Li₂BeO₂ (space group P4₂/nmc)
functional: r²SCAN
shear modulus G: 82 GPa
modulus of elasticity in tension: 199 GPa

Co₂Rh(213) surface (space group I4/mmm)
functional: r²SCAN
workfunction: 4.60 eV

Sr₃Co₂O₅(OH)₂ (space group Amm2)
functional: the RPA on the spins' coupling (on r2SCAN+U's orbitals)
RPA energy difference ΔE = E(AFM) − E(FM): -374 meV per magnetic atom

KGd4H3Br8 (space group Pm)
functional: r²SCAN
formation energy: -1.71 eV per atom